Task: estimate the r2SCAN+SOC result for a CuAu-type BiLi(110) slab (21.3 Å slab).
Answer: work function Φ 3.69 eV

Task: estimate the HSE06 result for an AtH4N(110) slab (P-43m, cubic) (9.2 Å slab).
Answer: calculated energy gap 3.16 eV